Calculated properties

Within DFT (PBEsol), Al₃MgCa₂ in R3̄m is found to have a heat of formation of -0.27 eV/atom.

Within DFT (PBEsol), B₃PAsSb in Imm2 is found to have a heat of formation of 0.06 eV/atom.

Zr₄Sn₃HfN₂ in Fmmm was studied in rev-vdW-DF2 (remark: doubtful: it includes the strain energy of another functional's geometry), where its heat of formation equals -0.48 eV/atom.

Within optB88-vdW, CaNa₂KH₅ in Immm (remark: doubtful: it includes the strain energy of another functional's geometry) is found to have a heat of formation of -0.36 eV/atom.

LiO₈ in C2/m was studied in r2SCAN+D3(BJ), where its heat of formation equals -0.23 eV/atom.

AlIn₅N₄As₂ in P3m1 was studied in DFT (r2SCAN), where its heat of formation equals -0.05 eV/atom.

Within hybrid DFT (HSE06), YBa₂S₃ in P3̄m1 (remark: doubtful: it includes the strain energy of another functional's geometry) is found to have a heat of formation of -2.23 eV/atom.

VTi₂ZrGe₂ in P4mm was studied in DFT (PBEsol), where its heat of formation equals -0.54 eV/atom.